bare α-Al2O3(0001), surface Al atom (bonded to 3 O, and to Cl of the adsorbate; 0.4 Å above the adsorbate-free surface's top heavy atom; one of 3 alike) beside intact adsorbed TiCl4, coverage 0.73 per nm² by HSE06 ΔSCF on r2SCAN+rVV10 geometries (remark: its lab check passed, but had no case like this; partly dissociated, with a bond stretched by over 18%) → aluminum 2p3/2 core-electron binding energy shift (ΔCEBE) from the same level in the substrate 0.45 eV